{"compound": "(100)-oriented DyCuW2O8 surface", "space_group": "P-1", "system": "top layer half a layer of CuO2, then O", "method": "r2SCAN", "γ_surf [J/m²]": 0.62}
{"compound": "(210)-oriented B1 rubidium fluoride surface", "system": "top layer half a layer of RbF, then RbF", "method": "r2SCAN", "γ_surf [J/m²]": 0.32}
{"compound": "(001)-oriented YRhGa surface", "space_group": "Pnma", "system": "top layer Ga, then Rh", "method": "r2SCAN", "γ_surf [J/m²]": 1.63}
{"compound": "(100)-oriented Co8Zn surface", "space_group": "I4/mmm", "system": "top layer half a layer of Co2Zn, then 3 Co", "method": "r2SCAN", "γ_surf [J/m²]": 2.52}
{"compound": "(011)-oriented Ba2Nd2Co4O11 surface", "space_group": "Pmmm", "system": "top layer half a layer of O, then O", "method": "r2SCAN", "γ_surf [J/m²]": 0.91}
{"compound": "(0001)-oriented SnTa3S6 surface", "space_group": "P6_3/mcm", "system": "top layer half a layer of Sn, then 3 S", "method": "r2SCAN", "γ_surf [J/m²]": 0.17}
{"compound": "(100)-oriented cotunnite-type calcium fluoride surface", "system": "top layer F, then F and 2 Ca", "method": "r2SCAN", "γ_surf [J/m²]": 0.74, "lab value": "CaF2 (Fm-3m): surface energy = 0.45 J/m² (experimental)"}
{"compound": "(100)-oriented CuIn2AsTe2 surface", "space_group": "I-4m2", "system": "top layer CuIn2AsTe2, then CuIn2AsTe2", "method": "r²SCAN+rVV10", "γ_surf [J/m²]": 0.59}